Computed values

Within r²SCAN, copper(II) metavanadate (CuV2O6) (space group #2) (under uniaxial strain of -1% in the [001] direction) is found to have a lowest ω_opt(Γ) (< 0 if imaginary) of 106.0 cm^-1.